First-principles data

Formula, Symmetry, Method, Heat of formation [eV atom⁻¹]
monoclinic KB3O4F2, P21, PBE, -2.6
rhombohedral LiScC2O6, R-3, r2SCAN, -2.2
cubic Ce3GeC, Pm-3m, r2SCAN, -0.5
BaMnO3, P63cm, r2SCAN+U, -2.5
tetragonal lithium manganese hafnium fluoride (Li2MnHfF8), I-4, r2SCAN+U, -3.5
Ba5Fe11O20(BO3), R3, r2SCAN, -2.2
PbThO3, P4/nmm, HSE06, -2.8
CaPb(CN2)2, R-3m, r2SCAN+rVV10, -0.5
monoclinic Ca2Ge3O8, C2/m, HSE06, -2.2
rhombohedral copper niobium bromide (CuNbBr6), R-3, r2SCAN+D4, -0.8
monoclinic lanthanum lutetium hafnium oxide (La5Lu3Hf8O28), C2, r2SCANh, -3.8
tetragonal Ba-Pd-Sn compound BaPdSn3, I4mm, r2SCAN, -0.7
monoclinic cesium titanium niobium oxide (CsTiNbO5), C2/m, r2SCAN, -3.0
tetragonal sodium iron arsenide (NaFeAs), P4/nmm, r2SCAN, -0.4
orthorhombic mercury aluminum chromium fluoride (Hg2AlCrF5), Cmmm, r2SCAN+U, -2.6
triclinic V3SiO6, P-1, r2SCAN+U, -2.6